Simulation summary

1. (11-20) Al11Zn10Cu2Pd24Ta surface (P-3m1): PET-MAD, on structures that it relaxed and DFT didn't (remark: on the TaPd12Cu2Zn4Al5 side of (11−20), next to Al, Pd, Ta and Zn) dissociative adsorption energy of N2 with fragments on neighboring sites, relaxed and evaluated with a machine-learned potential -1.26 eV
2. (112) MoMgB4 surface (Immm): PET-MAD, on structures that it relaxed and DFT didn't (remark: on (112), next to B, Mg and Mo) dissociative adsorption energy of N2 with fragments on neighboring sites, relaxed and evaluated with a machine-learned potential -1.45 eV